Calculated properties

DD-PBE0 on HSE06 geometries gives Mn_i in diamond cubic Si (space group Fd-3m, #227) (charge +1, spin 2, about C3v symmetry, nucleus: Si with 4 Si at 2.35 to 2.36 Å, 4.53 Å from the atom with the most spin, mean of 6 alike) (remark: the isotropic part lacks core polarization) an isotropic ²⁹Si hyperfine coupling a of -2.49 MHz and an axial ²⁹Si hyperfine coupling b (A∥ = a + 2b) of -0.29 MHz.